Simulation summary

According to optB88-vdW//rev-vdW-DF2, the reaction BC* → B* + C* on Al/Sc-terminated Al3Sc(111) (remark: not checked against measurements; the surface itself rearranges; an adsorbed atom has sunk below the surface) has a surface reaction energy ΔE, each adsorbate in its own cell of 0.26 eV. According to rev-vdW-DF2, the reaction Ir(EtCp)* + H* → Ir* + EtCpH* on Al/Ir-terminated IrAl(110) (EtCpH: 1-ethylcyclopentadiene) (remark: this method puts whole depositions too far uphill) has a surface reaction energy ΔE, each adsorbate in its own cell of 1.03 eV. According to rev-vdW-DF2, the loss of one H atom from adsorbed NH<sub>2</sub> to the Ru(10-11) surface, leaving NH* and H* (remark: not checked against measurements) has a surface reaction energy ΔE, each adsorbate in its own cell of -0.64 eV. At the optB88-vdW//rev-vdW-DF2 level, the reaction Al(C2H5)2* + RhCl(PF3)2* → Al(C2H5)2Cl* + Rh(PF3)2* on Al/Rh-terminated RhAl(110) (remark: this method puts whole depositions too far uphill) shows a surface reaction energy ΔE, each adsorbate in its own cell of -0.99 eV.